DFT results

Crystal & Space group & System & Theory & Remark & Result \\
\hline
triclinic PbSn$_2$ZnSe$_3$S & P1 & - & PBEsol & - & average Se nearest-neighbor distance 2.532 Å \\
monoclinic Nb$_3$Mo$_5$CN$_7$ & Pm & neutral Nb$_{Mo}$ (site 1 of 5), 32 atoms/cell & PBEsol & - & density of states within about 0.4 eV of the Fermi energy 0.291 states/eV per atom \\
tetragonal RuNiCuAl$_2$ & I4mm & (110) facet, t$_{film}$ = 8.4 Å & HSE06 & - & density of states within about 0.2 eV of the Fermi energy 0.315 states/eV per atom \\
monoclinic Hf$_2$PtGa$_2$ & C2/m & - & SOGGA11 & - & density of states within about 0.4 eV of the Fermi energy 0.594 states/eV per atom \\
LaYRhCu & - & (110) film, about 10 Å thick, with Sc for the outermost La & PBEsol+U & doubtful & density of states within about 0.2 eV of the Fermi energy 0.971 states/eV per atom \\
HfZr2C2N & P3m1 & neutral O interstitial, 24-atom cell, from the pure elements & PBEsol & - & ΔE$_f$ 0.04 eV \\
orthorhombic Zn$_3$Se$_2$Te & C222 & - & r2SCAN & - & lattice parameter a 5.826 Å; b lattice parameter 17.43 Å; c lattice constant 5.814 Å \\
SrLaCu2As2 & P-3m1 & neutral Sr-on-La antisite, 24-atom cell, from the pure elements & PBEsol & - & ΔE$_f$ 0.68 eV \\
Pt3Sn & P63/mmc & (0001) surface, 9.2 Å film & PBEsol & - & work function Φ 5.21 eV \\
monoclinic Ca$_5$Au$_2$ & C2/c & (001) facet, t$_{film}$ = 11.4 Å & r2SCAN & - & average nearest-neighbor distance 2.961 Å; film thickness (nucleus to nucleus) 10.10 Å; minimum atomic pair distance r$_{min}$ 2.820 Å \\
LuHCl & R-3m & sheet, 2 layers & r²SCAN+rVV10+SOC & doubtful & work function Φ 3.08 eV \\
Mo3VS6Se2 & P-6m2 & neutral H interstitial, 36-atom cell & HSE06 & doubtful & total magnetic moment per cell 0.500 Bohr magnetons; highest spin moment of any atom 0.254 Bohr magnetons \\